When the hydrogen-silicon pair (H_i–Si_C) in 4H-SiC (C k-site, spin moment 0 μB at q = +1, 1 μB at q = 0, not the ground-state structure at q = 0 but a metastable one) is calculated with DD-r²SCAN (remark: one charge is never the lowest (negative U); such values missed their lab check), the emission width at 0 K (hole capture at charge 0) is 0.59 eV.